First-principles data

At the MS-PBEl level, AgAuLa2Mg4 [Amm2] (Amm2 chemical order, 44% hetero-pairs) (remark: doubtful: it includes the strain energy of another functional's geometry) shows a formation enthalpy of -0.43 eV atom⁻¹.
At the r2SCAN meta-GGA level, Hf2GaC [R3m] (at 8 GPa) shows a cell volume per atom of 15.5 A^3/atom.